HSE06 on r²SCAN geometries gives a Zn atom (neighbours O at 2.00, 2.05, 2.12, 2.19 and 2.33 Å; H at 1.67 Å; nearest metal Ga at 2.82 Å; 1.67 Å from the defect) at interstitial H (charge -1; as H on metal; nearest metals Zn at 1.7 Å, Ga at 1.8 Å, Zn at 2.2 Å, Ga at 2.9 Å and Ga at 3.1 Å) in InGaZnO4 (amorphous, low density, 5.53 g/cm³) (remark: such values missed their lab check; a learned potential made the glass; usually not the lowest form at this charge; the sign means little, as η is near 1) a QCC C_Q for Zn-67 of 15.1 MHz and a quadrupole asymmetry parameter η of 0.91.